N4OSi3Zn(010) surface (No. 9) was studied in r²SCAN, where its surface energy equals 1.61 J/m2.
Within r2SCAN+rVV10, the (111) surface of KAgSe2 (P4/mbm) (remark: perhaps lowered by a distortion) is found to have a surface energy of 0.38 J/m2.
Within r2SCAN+rVV10, O6Y3Zr(21-31) surface (No. 148) (remark: may be polar) is found to have a surface energy of 1.29 J/m2.
Within r²SCAN, CoNaO4Pd(001) surface (No. 74) (no spin) (remark: may be polar) is found to have a surface energy of 1.29 J/m2.
The (001) surface of Ti4Nb2GaAlH2 (C2) was studied in r²SCAN, where its surface energy equals 2.14 J/m2.
Within r2SCAN+rVV10, AgLiTe6(1-11) surface (No. 1) is found to have a surface energy of 0.35 J/m2.
Within r2SCAN+rVV10, AlBiSe4Zn(110) surface (No. 126) is found to have a surface energy of 0.40 J/m2.
AlInO3(11-20) surface (No. 161) was studied in r²SCAN, where its surface energy equals 1.52 J/m2.
AlNZr2 MAX phase(21-30) surface was studied in r²SCAN, where its surface energy equals 1.86 J/m2.
Within r²SCAN, the (0001) surface of SnGe5O12 (P-31m) is found to have a surface energy of 1.37 J/m2.
Ag8Au2CaK(001) surface (No. 47) (another cut) was studied in GGA-PBEsol, where its surface energy equals 0.73 J/m2.
Within r²SCAN, ordered Ge0.5Si0.5O2(100) surface (No. 65) is found to have a surface energy of 1.28 J/m2.